InGaZnO₄ in a low-density amorphous state at 4.75 g/cm³, O atom (neighbours Zn at 1.93 Å (which has 3 O), In at 2.09 Å (4 O), In at 2.09 Å (5 O); 2.86 Å from the defect) at an O vacancy holding one H (charge +1; as H on metal; the missing O was bonded to 2 In, 1 Ga and 1 Zn; nearest metals Zn at 2.1 Å, Ga at 2.2 Å, In at 2.6 Å, In at 2.7 Å and Ga at 3.3 Å); LAK ΔSCF on r²SCAN geometries (remark: not checked against measurements; a learned potential made the glass; without the cell's charged background, about 0.2 eV higher per unit of positive charge); XPS chemical shift ΔEb of the O 1s level relative to its mean in the defect-free film: 0.56 eV
bare Ru(0001) slab, Si atom (in CH3Cl2Si; bonded to C and 2 Cl, and to Ru of the surface) of reacted SiMeCl3 (split into CH3Cl2Si (on Ru) and Cl (on Ru)), surface concentration Γ = 0.99 nm⁻²; RPBE ΔSCF on r²SCAN+rVV10 geometries (remark: not checked against measurements; other products may be lower); core-level Si 2p3/2 binding-energy shift (relative to Si bonded to C and 3 Cl in gaseous SiMeCl3, after adding the adsorbate-free surface's work function): -3.24 eV
amorphous 1:1:2 indium-gallium-zinc oxide, In atom (bonded to 4 O; 3.83 Å from the defect) at interstitial H (charge -1; as a hydroxyl; nearest metals Zn at 2.3 Å, Zn at 2.4 Å, In at 2.5 Å, Zn at 2.8 Å and Zn at 3.1 Å); LAK on r²SCAN geometries (remark: such values missed their lab check, which had only other elements; a learned potential made the glass; metals trap two of the electrons, and in HSE06 such forms are almost never as stable as charge +1; the sign means little, as η is near 1); indium-115 quadrupolar coupling C_Q: -316 MHz
hydrogen-covered germanium (111) surface, reaction SiH4(g) + H* → SiH3* + H2(g) (exchange with a surface group; the molecule's Si atom gives one of its own H atoms to the leaving group, and takes the surface's) at a surface Ge atom, 1.25 nm² simulation cell; transition-state theory on RPBE//r²SCAN+rVV10 (remark: not checked against measurements); log10(rate/s⁻¹) per free site from the gas at 1 Torr, 300 °C: -15.2; log10(rate/s⁻¹) per free site from the gas at 1 Torr, 400 °C: -12.1; log10(rate/s⁻¹) per free site from the gas at 1 Torr, 500 °C: -9.7